Computed values

With PBEsol, we obtain for the band of the O-H stretch of hydrogen-bonded OH bonded to Si (the higher in wavenumber of 2 such; one mode per cell) at the reacting site after the step O-H* + O-Ru(C5H5)* → (O)2Ru* + CpH (earlier: RuCp2 binds at O-H and loses Cp as CpH) on amorphous SiO2 surface model (OH coverage = 4.1 nm⁻²) (lateral cell size 1.5 nm²) (remark: such values missed their lab check in r2SCAN+rVV10; one small patch, and a learned potential made the glass; the product may have lower forms) a harmonic vibrational frequency of 3475 cm^-1.